DFT results

the gas-phase ion-pair formation e⁻ + C3H6 → C2H3⁺ + CH3⁻ + e⁻, parent molecule: propene | ωB97M-V//ωB97X-D3(BJ) (remark: not checked against measurements) | thermodynamic threshold energy at 0 K 12.73 eV